DFT results

Mg₂TaPd₃ in #123 / PBEsol / density of states within about 0.4 eV of the Fermi level: 0.446 states/eV per atom